First-principles data

Compound & System & Functional & Remark & Log10 of the reaction probability per collision from the gas (300 °C, if the layer doesn't block it) \\
\hline
reaction HI* → H* + I* on Ru(0001) precovered with 1.9 (Cp) per nm² & slab area 1.59 × 10⁻¹⁴ cm² per cell & harmonic transition-state theory on RPBE//rev-vdW-DF2 & any barrier to entering the layer is left out & -4.4 \\
dissociation of adsorbed HCOOH into adsorbed HCOO and H on CH2CHCHCH2-precovered Mo(110) (1.8 CH2CHCHCH2 per nm²) & slab area 1.12 × 10⁻¹⁴ cm² per cell & harmonic transition-state theory on rev-vdW-DF2 & this method missed its lab check on clean surfaces' barriers; the layer has a lower arrangement that the search missed; any barrier to entering the layer is left out & 0.0 \\